When an In atom (bonded to 5 O; to 6 O without the defect; 2.33 Å from the defect) at an O vacancy holding two H (charge +2; as one H on metal and a hydroxyl; the missing O was bonded to 2 In and 1 Ga; nearest metals Ga at 1.7 Å, In at 2.0 Å, In at 2.3 Å, In at 3.6 Å and Zn at 4.6 Å) in low-density amorphous InGaZnO4 (4.75 g/cm³) is calculated with r2SCAN (remark: such values missed their lab check, which had only other elements; a learned potential made the glass), the C_Q(¹¹⁵In) is 267 MHz and the asymmetry ηQ of the quadrupole coupling tensor is 0.74.
We ran a mean-field microkinetic model on optB88-vdW//rev-vdW-DF2 (worse than guessing on published processes) on CoAl-on-CoAl(110) thermal ALD (Al/Co-terminated starting surface, CoCl2 pulse then Al(C2H5)3 pulse) (doses: 10 Pa for 2 s then 100 Pa for 10 s, with 5 s purges) (remark: this model missed its lab check; growth from the precursor alone may be false; unlimited, CVD-like growth from an endless supply of gas, off the film's composition, with solid C favoured; the amount may depend on the film's assumed reach) and found that its net Al growth per cycle at 400 °C is 120 atoms/nm² and its net Co growth per cycle at 400 °C is 44 atoms/nm².
We ran HSE06-D3(BJ)//r²SCAN+rVV10 with a ωB97M-V cluster correction on the etch step (*Si)3SiH + F(g) → (*Si)3Si• + HF(g) (F• taking H) on Si(111), with one H on each top Si atom (1.15 nm² cell) (remark: r2SCAN+rVV10 missed its lab check on barriers; a lower path may exist; no saddle was found; semilocal DFT tends to lower or remove radicals' barriers) and found that its overall energy barrier (largest increase from any state to a subsequent one, including desorption) is 0.11 eV.
When an N atom (in C8H24N4Ta; bonded to 2 C and Ta) of reacted Ta(NMe2)5 (split into C8H24N4Ta (on W) and C2H6N (on W)) on clean W(110) (adsorbed at a surface density of 0.88 × 10¹⁴ per cm²) is calculated with r²SCAN ΔSCF on r²SCAN+rVV10 geometries (remark: its lab check passed, but had no case like this; other products may be lower; the hole is probably overscreened in this small cell; a charge-transfer final state, so the main line may lie higher), the binding energy of the N 1s photoemission line (zero at the Fermi level, calibrated using one measured line) is 398.04 eV.
We ran PBEsol on Si lattice sites left vacant at random in iridium monosilicide (IrSi) (space group Pnma, #62) (12.0 defects per 100 lattice sites, i.e. 24% of the Si sublattice) (remark: a cell changed shape, which a film might not allow) and found that its typical nearest-neighbor distance d(Si–Si) is 2.65 Å, its typical distance d(Si–Ir) to the closest Ir atom is 2.37 Å and its typical nearest-neighbor distance d(Ir–Ir) is 2.80 Å.
We ran r²SCAN + transition-state theory with r²SCAN vibrations on osmium monosilicide (OsSi) (space group Pm-3m, #221) (stoichiometric composition) (remark: this method missed its lab check on diffusion in compounds; a lower path may exist; uses lower magnetic states in which it wasn't relaxed) and found that its activation energy for net-transport (not tracer) diffusion of Os at 300 °C is 4.71 eV, its log10 of the mass-transport (non-tracer) diffusion coefficient of Os in cm²/s at 100 °C is -64.3, its log10 of the mass-transport (non-tracer) diffusion coefficient of Os in cm²/s at 300 °C is -42.1, its log10 of the mass-transport (non-tracer) diffusion coefficient of Os in cm²/s at 400 °C is -36.0, its pre-exponential term D0 of Os diffusion (net transport, not tracer) is 0.2 cm²/s and its Va of D_Os (net-transport diffusivity, not tracer) is 1.40 atomic volumes.
When the gas-phase dissociation SiMeBr⁻ → SiMe + Br⁻ is calculated with ωB97M-V//ωB97X-D3(BJ) (remark: not checked against measurements), the dissociation energy D_0 is 1.51 eV.
When Cr substituting for Si in zinc-blende carborundum ([defect] = 1×10²⁰ cm⁻³, q = +2, ignoring scattering from mobile carriers) is calculated with r²SCAN + T-matrix and Boltzmann transport (remark: this method missed its lab check on dopants that give free carriers; the defect's scattering is probably a little low; may not be converged in the phonon mesh), the κ_lat at 300 K with the defect modeled as a pure force-constant perturbation is 355 W m⁻¹ K⁻¹.
We ran r²SCAN ΔSCF on r²SCAN+rVV10 geometries on a C atom (bonded to 3 H and Ga; one of 3 alike) of intact adsorbed GaMe3 on α-quartz SiO2(0001) with 9.7 geminal silanols per nm² (coverage 0.70 per nm²) (remark: not checked against measurements) and found that its C 1s binding energy shift with respect to C bound to 3 H and one Ga in gaseous trimethylgallium is -0.86 eV, its initial-state part of the C 1s shift (relative to C bonded to 3 H and Ga in gaseous GaMe3) is -0.06 eV and its final-state (screening) part of the C 1s shift (relative to C bonded to 3 H and Ga in gaseous GaMe3) is -0.80 eV.
We ran rev-vdW-DF2 on CH3CH2I* → CH2CH2I* + H* on Ru(0001) precovered with 5.9 CH3/nm² (periodic surface cell of 1.02 square nanometres) (remark: the saddle is mainly another motion than the bond's breaking; further bonds break past the saddle) and found that its C-H separation at the saddle point for the dissociating bond is 1.17 Å, its TS imaginary mode frequency with a frozen slab (absolute value) is 38 cm^-1, its net Bader charge on the adsorbate in the activated complex is -0.06 e and its ΔZPE‡ (forward) is -0.10 eV.
When the reaction N-H* + AlMe2Cl → N-AlMeCl* + CH4 (first ligand exchange) on AlN (10-10) surface, NH2:Al = 1:1 and H:N = 1:1 in the top layer, NH2 on Al and H on N (0.93 nm² simulation cell) is calculated with rev-vdW-DF2//r²SCAN+rVV10 (remark: r2SCAN+rVV10 missed its lab check on barriers), the energy barrier measured from the adsorbed state is 1.20 eV, the ETS − E(separated reactants) is -0.38 eV and the reverse activation energy from the adsorbed products is 2.15 eV.
When the removal of one iodine atom from an isolated PbI3 molecule to leave PbI2 is calculated with B2GP-PLYP-D3(BJ)//ωB97X-D3(BJ) (remark: not checked against measurements), the bond strength (BDE, 0 K) is 0.65 eV.
We ran r²SCAN + SOC + Boltzmann transport on orthorhombic ScRuSi (remark: the same calculation in r2SCAN missed its lab check; the mean free path is too short for Boltzmann transport to be reliable) and found that its electron mean free path in the a direction at 295 K, as the ρλ product over the electron-phonon resistivity is 1.79 nm, its b-axis electron mean free path at 295 K, ρλ/ρph is 2.12 nm, its c-axis electron mean free path at 295 K, ρλ/ρph is 1.82 nm, its a-axis electron mean free path at 295 K (current-weighted average) is 2.00 nm, its current-weighted electron mean free path along the b axis at 295 K is 2.35 nm and its current-weighted electron mean free path along the c axis at 295 K is 2.03 nm.
We ran HSE06 (partly with r²SCAN force constants) + T-matrix and Boltzmann transport on B on As's site in zinc-blende AlAs (space group F-43m) (charge -2, no free-carrier scattering, 1e20 defects/cm³, 300 K, relaxation-time approximation) (remark: the same calculation in r2SCAN missed its lab check on dopants that give free carriers; the defect's scattering is probably a little low) and found that its phonon frequency at 50% thermal conductivity accumulation is 1.8 THz and its phonon mean-free-path threshold below which 50% of heat conduction occurs is 380 nm.
When the reaction Hf(PMe3)* + 4 F* → HfF4(PMe3)(g) at the added Hf atom (originally bonded to 6 F) on HfF4(100) with one added HfF4 unit (1.52 nm² cell) is calculated with RPBE//r²SCAN+rVV10 (remark: not checked against measurements), the desorption energy of the volatile etch product is -0.02 eV.
When gaseous AlHMe (name: hydrido(methyl)aluminium) is calculated with binary-encounter-Bethe (BEB) theory on Hartree-Fock orbitals with an ωB97M-V threshold (remark: not checked against measurements), the electron-impact ionisation rate coefficient for Maxwellian electrons at kT = 2 eV is 7.2e-16 m³/s, the electron-impact ionisation rate coefficient for Maxwellian electrons at kT = 3 eV is 3.6e-15 m³/s, the electron-impact ionisation rate coefficient for Maxwellian electrons at kT = 5 eV is 1.7e-14 m³/s and the electron-impact ionisation rate coefficient for Maxwellian electrons at kT = 10 eV is 6.6e-14 m³/s.
We ran r²SCAN ΔSCF on an In atom (neighbours O at 2.11, 2.12, 2.15, 2.19, 2.24 and 2.36 Å; nearest metal In at 3.12 Å; 2.94 Å from the defect) at interstitial H (charge +1; as a hydroxyl; nearest metals Zn at 2.5 Å, Zn at 2.5 Å, In at 2.8 Å, In at 2.9 Å and In at 3.1 Å) in a-In-Zn-O (cation ratio In:Zn = 1:1) (remark: not checked against measurements; a learned potential made the glass; without the cell's charged background, about 0.2 eV higher per unit of positive charge) and found that its core-electron binding energy shift ΔCEBE of In 3d from the In mean in the defect-free film is 0.05 eV.
We ran harmonic transition-state theory on RPBE//rev-vdW-DF2 on the reaction SiF2(CH3)2* → SiF(CH3)2* + F* on Mo(110) (remark: the reactant is unbound in this method, so this means little) and found that its log10 of the rate constant of the forward reaction in s⁻¹ at 200 °C is 0.2, its log10 of the rate constant of the forward reaction in s⁻¹ at 300 °C is 2.0 and its log10 of the rate constant of the forward reaction in s⁻¹ at 400 °C is 3.3.
When the Kr–Sr pair (neutral atoms, isolated) (lowest-lying state found, central collision (b = 0), energy in the centre-of-mass frame) is calculated with scalar-relativistic CCSD(T) (remark: not checked against measurements), the minimum interatomic separation R_min in a collision at 1 eV is 2.653 Å, the minimum interatomic separation R_min in a collision at 3 eV is 2.283 Å, the minimum interatomic separation R_min in a collision at 10 eV is 1.907 Å, the minimum interatomic separation R_min in a collision at 30 eV is 1.564 Å, the minimum interatomic separation R_min in a collision at 300 eV is 0.892 Å and the minimum interatomic separation R_min in a collision at 1000 eV is 0.629 Å.
When the reaction HfCl4 → HfCl3* + Cl* at a full inhibitor layer of butanethiol (bound by BuSH → C4H9S* + ½ H2; 6.1 per nm²) on clean Co(0001) (1.47 nm² supercell, gas pressure 10 Pa) is calculated with transition-state theory on optB88-vdW//r²SCAN+rVV10 (remark: not checked against measurements; an inhibitor lifts off the surface, over an unknown barrier; from a constrained structure, not a true saddle; includes a rearrangement of the surface; the final products' energy is unknown; with estimated vibrations), the log10 of the net rate per site in s⁻¹ at 150 °C, ignoring competing reactions is -24.9, the log10 of the net rate per site in s⁻¹ at 250 °C, ignoring competing reactions is -20.2 and the log10 of the net rate per site in s⁻¹ at 350 °C, ignoring competing reactions is -17.1.
When interstitial H at the coincidence interface of tetragonal MoSi2(110) with Ru(0001) (1.24 nm² of interface per solute atom, supercell with 7:19 surface cells, rotation angle 4.2°, in-plane strains in Ru of 1.6% and 1.3%) is calculated with RPBE (remark: the same calculation in r2SCAN missed its lab check; an idealized interface, with no sites tried inside the Ru; the conductor would break within itself first), the Rice-Wang change in work of separation per solute atom, solute on the Ru fracture surface (negative if embrittling) is -0.81 eV.
When Hg substituting for Ga in monoclinic gallia (6-fold O-coordinated Ga site, mean distance 2.00 Å, total magnetic moment 1 μB for q = 0 and 0 μB for q = -1) is calculated with DD-r²SCAN (remark: the host also self-traps holes; such values missed their lab check), the vertical photoluminescence energy for hole capture at charge -1 is 1.22 eV and the vertical photoionisation energy for hole release from charge state 0 is 3.33 eV.
When the reaction Hf* + 2 BCl3(g) → [2 B in Hf's place, with 2 Cl adsorbed]* + HfCl4(g) at a top Hf atom (originally bonded to 5 O) on bare a-HfO2 slab (in-plane supercell area: 1.19 nm2) is calculated with RPBE//r²SCAN+rVV10 (remark: not checked against measurements; one patch of a glass that a learned potential made), the energy of reaction for the conversion is -3.18 eV.
When the ScCl3/Al(N(CH3)2)3/H2 thermal ALD process for Al3Sc on Al/Sc-terminated Al3Sc(111) (doses: 10 Pa for 2 s then 100 Pa for 10 s then 100 Pa for 10 s, with 5 s purges) is calculated with a mean-field microkinetic model on r²SCAN+rVV10//rev-vdW-DF2 (worse than guessing on published processes) (remark: this model missed its lab check; saturation is unsure, as dense layers rebuild the surface; no growth of Al3Sc, with solid ScN favoured; that may be false, as this functional puts deposition too far uphill; not yet steady), the net Al growth per cycle at 400 °C is 0.021 atoms/nm² and the net Sc growth per cycle at 400 °C is 0.0074 atoms/nm².
We ran B2GP-PLYP-D3(BJ)//ωB97X-D3(BJ) on the gas-phase dissociation Cp → C5H4 (SMILES [C]1C=CC=C1) + H (parent molecule: cyclopentadienyl radical) (remark: not checked against measurements) and found that its bond strength (BDE, 0 K) is 4.78 eV.
We ran ωB97M-V//ωB97X-D3(BJ) on gaseous Sn(OAc) (name: (acetato)tin) and found that its tin 5p content of the orbital containing the added electron in the rearranged negative ion is 97 % and its excess-electron orbital RMS radius, rearranged anion is 2.1 Å.
When an O atom (bonded to 3 In and 1 Zn at 2.14 to 2.19 Å) (the lower in coupling of 2 such) in amorphous phase of In-Ga-Zn-O with 4:1:1 cation stoichiometry (melt-quench model no. 2, without defects) is calculated with r²SCAN with semicore states (remark: such values missed their lab check; a learned potential made the glass), the C_Q (e²qQ/h) of ¹⁷O is 3.28 MHz.
We ran HSE06 on V_O in Ru(0001)/a-HfO2/Ru(0001) (2.3 Å from the terminating plane of the electrode at interface 2, local bonding 3 Hf + 1 Ru, density per area 10.5×10¹³ cm⁻²) (remark: one site in one model; the defect moves or rebonds away from this site; includes another atom's leaving its site; run without spin; not checked against measurements) and found that its formation energy at the metal gate Fermi level, chemical potential from O2 molecules is 3.58 eV, its O scavenging energy, site to electrode interstitial (negative if favorable) is 4.66 eV and its relocation energy of oxygen from this site to the nearest interface (negative if favorable) is 0.54 eV.
We ran r2SCAN on titanium disilicide (TiSi2) (space group Fddd, #70) (C54 structure, axes b < a < c, in compression along [010], other stresses relaxed) and found that its transverse strain ε⊥ orthogonal to [100] and the load under an applied compressive strain of 0.8% is 0.1 %, its transverse strain ε⊥ orthogonal to [100] and the load under an applied compressive strain of 2% is 0.4 %, its transverse strain ε⊥ orthogonal to [100] and the load under an applied compressive strain of 4% is 0.8 %, its transverse strain ε⊥ orthogonal to [100] and the load under an applied compressive strain of 6% is 1.2 %, its transverse strain ε⊥ orthogonal to [100] and the load under an applied compressive strain of 8% is 1.7 % and its transverse strain ε⊥ orthogonal to [100] and the load under an applied compressive strain of 10% is 2.3 %.
We ran HSE06 on r²SCAN geometries on an H atom (neighbours Zn at 1.67 Å (which has 3 O), In at 1.83 Å (4 O); nearest O at 2.32 and 2.72 Å) at an O vacancy holding one H (charge 0; as H on metal; the missing O was bonded to 3 In and 1 Zn; nearest metals Ga at 1.7 Å, In at 1.8 Å, In at 2.3 Å, Zn at 2.9 Å and In at 3.6 Å) in amorphous phase of In-Ga-Zn-O with 2:1:1 cation stoichiometry (remark: not checked against measurements; a learned potential made the glass; this form is never the stable one in HSE06) and found that its isotropic part of the ¹H hyperfine tensor is 9.6 MHz, its ¹H A-tensor principal value (smallest by absolute value) is 8.0 MHz, its intermediate-magnitude principal value of the ¹H hyperfine tensor is 8.6 MHz and its principal hyperfine parameter Aii of ¹H (largest in magnitude) is 12.1 MHz.
When an O atom (bonded to 3 In and 1 Zn; 3.23 Å from the defect) at interstitial H (charge -1; as H on metal; nearest metals Zn at 1.7 Å, In at 1.9 Å, In at 2.9 Å, Zn at 3.1 Å and In at 3.5 Å) in amorphous phase of In-Ga-Zn-O with 5:1:3 cation stoichiometry is calculated with HSE06 on r²SCAN geometries (remark: such values missed their lab check; a learned potential made the glass; usually not the lowest form at this charge; includes a lasting rearrangement of the glass), the C_Q (e²qQ/h) of ¹⁷O is 1.29 MHz.
We ran LDA on r²SCAN+rVV10 geometries on the 180° domain wall on (10-10) in wurtzite Al0.833Yb0.167N (the zigzag inversion boundary IDB*, one random arrangement of 216 sites) (remark: not checked against measurements) and found that its domain-wall energy is 203 mJ/m² and its mean energy barrier for one-step propagation of a planar domain wall is 467 mJ/m².